Calculated properties

Calculations on the reaction O2* → 2 O* on Rh(111) precovered with 6.0 Cl per nm² (1.01 nm² cell) with harmonic transition-state theory on RPBE//rev-vdW-DF2 yield a log₁₀ of the forward rate constant k_f (s⁻¹) at 200 °C of 9.3, a log₁₀ of the forward rate constant k_f (s⁻¹) at 300 °C of 10.0, a log₁₀ of the forward rate constant k_f (s⁻¹) at 400 °C of 10.4 and a 300 °C reverse rate constant per site at unit coverages, log10(k/s⁻¹) of -6.2.
Calculations on *CH₃C(CH₂)(CH₃)N → *CH₃C(CH₂)CH₃ + *N over Mo(111) with harmonic transition-state theory on RPBE//rev-vdW-DF2 yield a log₁₀ of the forward rate constant k_f (s⁻¹) at 200 °C of 9.7, a log₁₀ of the forward rate constant k_f (s⁻¹) at 300 °C of 10.4, a log₁₀ of the forward rate constant k_f (s⁻¹) at 400 °C of 10.8 and a 300 °C reverse rate constant per site at unit coverages, log10(k/s⁻¹) of 3.9.
Calculations on the reaction SiH2* → SiH* + H* on Si-terminated hexagonal MoSi2(10-11) with harmonic transition-state theory on rev-vdW-DF2 (remark: this method missed its lab check on barriers; no saddle was found on the path) yield a log₁₀ of the forward rate constant k_f (s⁻¹) at 200 °C of 12.9, a log₁₀ of the forward rate constant k_f (s⁻¹) at 300 °C of 13.0, a log₁₀ of the forward rate constant k_f (s⁻¹) at 400 °C of 13.1 and a 300 °C reverse rate constant per site at unit coverages, log10(k/s⁻¹) of 8.6.
With harmonic transition-state theory on rev-vdW-DF2, we obtain for the reaction AlHF2* → AlHF* + F* on Ir(111) (remark: this method missed its lab check on barriers; a bond is so stretched that an adsorbate may be little more than its pieces; the barrier may be too low, as DFT didn't follow the whole path; the barrier may be far too high, as the path may not begin at the reactant's lowest pose) a log₁₀ of the forward rate constant k_f (s⁻¹) at 200 °C of -14.1, a log₁₀ of the forward rate constant k_f (s⁻¹) at 300 °C of -9.4, a log₁₀ of the forward rate constant k_f (s⁻¹) at 400 °C of -6.2 and a 300 °C reverse rate constant per site at unit coverages, log10(k/s⁻¹) of 0.3.
Calculations on the reaction H2O* + O* → 2 OH* on Ru(0001) precovered with 11.8 O per nm² (A = 1.02 nm²) with harmonic transition-state theory on r2SCAN+rVV10//rev-vdW-DF2 (remark: the same calculation in rev-vdW-DF2 missed its lab check on clean surfaces' barriers; the layer rearranges into a higher form than its reference, and a lower one may exist) yield a log10 of the forward rate constant in s⁻¹ at 200 °C, per site at unit coverages of 6.1, a log10 of the forward rate constant in s⁻¹ at 300 °C, per site at unit coverages of 7.2 and a log10 of the forward rate constant in s⁻¹ at 400 °C, per site at unit coverages of 8.0.
With harmonic transition-state theory on rev-vdW-DF2, we obtain for the reaction Ti(N(CH3)2)3(Cp)* → Ti(CH3NCH2)(N(CH3)2)2(Cp)* + H* on Si-terminated C54-TiSi2(111) (remark: this method missed its lab check on barriers; the barrier may be too low, as DFT didn't follow the whole path) a log₁₀ of the forward rate constant k_f (s⁻¹) at 200 °C of 2.3, a log₁₀ of the forward rate constant k_f (s⁻¹) at 300 °C of 4.1, a log₁₀ of the forward rate constant k_f (s⁻¹) at 400 °C of 5.4, a 300 °C reverse rate constant per site at unit coverages, log10(k/s⁻¹) of 5.4 and a log10 of the fraction of gas-phase collisions with the surface that lead to reaction at 300 °C of -6.2.
Calculations on the elementary step SiH₃N(CH₃)₂* + * → SiH₂N(CH₃)₂* + H* on Mo₅Si₃(110) with Si termination with harmonic transition-state theory on rev-vdW-DF2 (remark: this method missed its lab check on barriers; no saddle was found on the path) yield a log₁₀ of the forward rate constant k_f (s⁻¹) at 200 °C of 13.0, a log₁₀ of the forward rate constant k_f (s⁻¹) at 300 °C of 13.1, a log₁₀ of the forward rate constant k_f (s⁻¹) at 400 °C of 13.1, a 300 °C reverse rate constant per site at unit coverages, log10(k/s⁻¹) of 7.1 and a log10 of the fraction of gas-phase collisions with the surface that lead to reaction at 300 °C of 0.0.
Calculations on the loss of one H atom from adsorbed CH₂NH₂ to the Co/Si-terminated CoSi(100) surface, leaving CHNH₂* and H* with harmonic transition-state theory on RPBE//rev-vdW-DF2 (remark: the barrier may be too low, as DFT didn't follow the whole path) yield a log₁₀ of the forward rate constant k_f (s⁻¹) at 200 °C of 4.7, a log₁₀ of the forward rate constant k_f (s⁻¹) at 300 °C of 6.4, a log₁₀ of the forward rate constant k_f (s⁻¹) at 400 °C of 7.6 and a 300 °C reverse rate constant per site at unit coverages, log10(k/s⁻¹) of 8.7.